Formula	Symmetry	System	Functional	Defect formation enthalpy ΔHf [eV]
ordered Mg₀.₁₂₅Zn₀.₈₇₅S	P3m1, #156	neutral magnesium-on-zinc antisite (MgZn) (site 1 of 3), vs. pure elements, 32 atoms/cell	PBEsol+D3	-1.1